Simulation summary

Li<sub>2</sub>CeSbSe<sub>4</sub> in I-4m2 by HSE06 hybrid DFT -> computed bandgap 0.14 eV
Sr<sub>6</sub>Ca<sub>2</sub>CuCo<sub>7</sub>O<sub>24</sub> in P1 by r2SCAN+U -> computed bandgap 0.00 eV